Simulation summary

At the TASK on r²SCAN geometries level, crystalline InAlP₂ (P-4m2) with 6.8×10²⁰ cm⁻³ of Ge impurities at 6.25% In-site occupancy (neutral dopants arranged periodically in an ordered alloy, fixed undoped r2SCAN cell, without spin-orbit interaction) (remark: not checked against measurements) shows a calculated mean energy of the minority-spin in-gap impurity band above the valence band maximum of 2.28 eV, a calculated bottom of the dopant-induced minority-spin band in the bandgap, referenced to the top of the valence band of 2.06 eV, a calculated in-gap impurity band (IB) upper edge for minority spin (VBM = 0) of 2.37 eV, an occupancy of the minority-spin in-gap impurity band of 1 %, a Ge character of the minority-spin in-gap impurity band of 27 % and a projection of the spin-down (minority) in-gap impurity band onto the atoms adjacent to Ge of 40 %.
According to DFT (r2SCAN), a free-standing 1.58 nm thick (010) film of TiSi2 (Cmcm) (11 atomic layers, both faces Si-terminated and cut 1.99 Å above the next Ti layer) (remark: not checked against measurements) has a formation energy per atom relative to the bulk compound at 0 K (chemical potential of excess atoms taken from silicon in the diamond structure) of 0.216 eV atom⁻¹ and an excess energy per unit nominal surface area at 0 K with diamond-structure silicon as the reference for surplus atoms of 1.92 J/m².
According to DFT (r2SCAN), an In atom (bonded to 5 O; 3.89 Å from the defect) at an O vacancy (charge 0; the missing O was bonded to 3 In; nearest metals In at 1.7 Å, In at 1.8 Å, In at 2.1 Å, In at 3.5 Å and In at 3.8 Å) in amorphous In-Zn-O with In:Zn = 5:1 (remark: not checked against measurements; a learned potential made the glass; it may ionize in a larger cell; with the core hole its sign may differ) has an In 1s binding energy shift in the initial-state approximation, relative to the In mean in the pristine film of 0.08 eV and an initial-state contribution to the In 1s binding energy shift, referenced to the same atom with no defect present of -0.14 eV.
At the optB88-vdW//rev-vdW-DF2 level, the reaction Cu(P(CH3)3)(Cp)* + H* → Cu(P(CH3)3)* + CpH* on Cu(111) (remark: this method puts whole depositions too far uphill) shows an energy of reaction with all species adsorbed separately of 0.13 eV.
At the dielectric-dependent range-separated hybrid r²SCAN level, Si substitutional at the Se site of freestanding single-layer 1T-HfSe₂ (remark: such values missed their lab check) shows a (1−/2−) level relative to the valence band maximum of 1.56 eV, a (1−/2−) level's depth below the conduction band minimum of 0.50 eV and a vacuum-aligned ε(-1/-2) of -4.94 eV.
At the binary-encounter-Bethe (BEB) theory on G0W0 levels//ωB97X-D3(BJ) level, gaseous NbF5(PH3) (name: pentafluoro(phosphine)niobium) (remark: not checked against measurements) shows an electron-impact ionisation rate coefficient for Maxwellian electrons at kT = 2 eV of 7e-17 m³/s, an electron-impact ionisation rate coefficient for Maxwellian electrons at kT = 3 eV of 9.6e-16 m³/s, an electron-impact ionisation rate coefficient for Maxwellian electrons at kT = 5 eV of 9.5e-15 m³/s and an electron-impact ionisation rate coefficient for Maxwellian electrons at kT = 10 eV of 6.8e-14 m³/s.
According to DD-r²SCAN, Be on the Ga site (Be_Ga) in zinc-blende GaSb (charge-state-specific ground-state geometry) (remark: not checked against measurements) has a diagonal component of the isotropic elastic dipole tensor, P11 = P22 = P33 (charge state -1, EF at VBM, positive for lattice expansion) of -5.4 eV.
According to TASK, a Si dangling bond (backed by three N) with Sb in place of the Si near the interface of Si3N4 on the polar faces of Al0.25Ga0.75N (5.1 Å into the amorphous Si3N4 from interface 2, the N face, (000-1), of Al0.25Ga0.75N against Si3N4) (remark: one site in one model; one charge is only metastable; the glass itself may hold the carrier; involves a charge at which the stack's own anions bond to each other; its depth differs with its charge; the same calculation in HSE06 missed its lab check) has a defect transition level (+2/0) above EV of Al₀.₂₅Ga₀.₇₅N of 0.49 eV.